Computed values

crystal	system	functional	remark	lower limit of lg(r_TiN(100)/r_Si$_{3}$N$_{4}$) at 150 °C	upper bound of the log10 uptake-rate ratio of TiN(100) to Si$_{3}$N$_{4}$ at 150 °C
pristine TiN(100) compared to amorphous Si$_{3}$N$_{4}$ bearing NH$_{2}$ (4.3 nm⁻²) and NH (4.3 nm⁻²)	initial uptake of (1-ethyl-1,4-cyclohexadiene)(ethylbenzene)ruthenium after the inhibitor 3-hexyne (100 Pa; a full layer wherever it stays), precursor pressure of 10 Pa	transition-state theory on r2SCAN+rVV10 (no better than guessing on published processes)	this method missed its lab check on sticking probabilities; first steps on ideal surfaces, not a film's selectivity; one patch of a glass that a learned potential made; the limits are for a further step that takes 1 s or no time; the slab has a lower form; this approach missed its lab check on selectivity; uptake on Si3N4 is rough; uptake on TiN(100) may be too low	-28.0	-25.8